First-principles data

NbS2ICl in P-1 by HSE06 → computed band gap 2.24 eV
PbGeS2 in R-3m by HSE06 → computed band gap 0.48 eV